Compound  Symmetry  System  Functional  Shortest distance between the two B atoms [Å]
Sn2Ge2BSi7  P1, No. 1  close pair  r2SCAN meta-GGA  1.885
Ag2BC11F10  Cm, No. 8  close pair  r2SCAN+D3(BJ)  1.726